First-principles data

[r2SCAN] BaGaGe (P6_3/mmc, hexagonal), (10-14) face, top layer GaGe, then GaGe and 4 Ba: half the trace of the surface stress tensor (tensile positive) = 0.8 N/m
[r2SCAN] Hf3Ti3NiSb2 (P-62m, hexagonal), (10-10) face, top layer Hf, then Sb: half the trace of the surface stress tensor (tensile positive) = 0.3 N/m
[r2SCAN] full-Heusler Fe2NbAl (Fm-3m, cubic), (110) face, top layer Fe2NbAl, then Fe2NbAl: half the trace of the surface stress tensor (tensile positive) = 3.6 N/m
[r2SCAN] SrPb (Cmcm, orthorhombic), (001) face, top layer SrPb, then SrPb: half the trace of the surface stress tensor (tensile positive) = 1.4 N/m
[r2SCAN] TaNiGe (Pnma), (210) surface, ending in Ge over Ta: half the trace of the surface stress tensor (tensile positive) = 3.5 N/m
[r2SCAN] V5As3 (I4/mcm, tetragonal), (101) face, top layer V, then As: half the trace of the surface stress tensor (tensile positive) = 0.9 N/m
[r2SCAN+rVV10] La5Sb3Br (P63/mcm), (0001) surface, ending in half a plane of La2Br over La3Sb3: half the trace of the surface stress tensor (tensile positive) = 0.5 N/m
[r2SCAN] Bi6TeO12 (R-3, rhombohedral), (14-50) face, top layer 2 Bi (out of Bi6TeO4), then 2 O, 2 O, Bi4TeO4 (out of Bi6TeO4) and 2 O: half the trace of the surface stress tensor (tensile positive) = 0.5 N/m